DFT results

hcp Re (P63/mmc), (11-20) top surface, current in that plane and perpendicular to [0001], single crystal with fully diffuse surfaces | PBEsol + a Boltzmann size-effect model (remark: the lattice has imaginary phonons at 295 K in one or more functionals) | film resistivity ρ at t = 5 nm, T = 295 K 20.7 μΩ cm | film resistivity ρ at t = 10 nm, T = 295 K 17.3 μΩ cm | film resistivity ρ at t = 20 nm, T = 295 K 15.6 μΩ cm